La2Mg4RhAg (Amm2, No. 38) | r²SCAN | atomic volume 24 Å³ per atom
Tm2S2ICl (Pmm2) | r2SCAN+rVV10 | atomic volume 29 Å³ per atom
PaHTe (P-6m2) | r²SCAN | atomic volume 21 Å³ per atom
Ag2AuSn (I-4m2, No. 119) | r²SCAN | atomic volume 19 Å³ per atom
ScRuH3 (Cmc2_1, No. 36) | r²SCAN | atomic volume 9 Å³ per atom
Ba4InPu3O12 (Im-3m, No. 229) | r²SCAN | atomic volume 16 Å³ per atom
Cs3Sr2PaTe6 (C2/m, No. 12) | r2SCAN+rVV10 | atomic volume 42 Å³ per atom
TiCo6Si6 (P6/mmm, No. 191) | r²SCAN | atomic volume 11 Å³ per atom